PET-OMat-S (machine-learned potential) gives C(i)^0 in GeSiC2 (No. 160) (relative to the pure elements, supercell of 28 atoms) a formation enthalpy of 5.0 eV.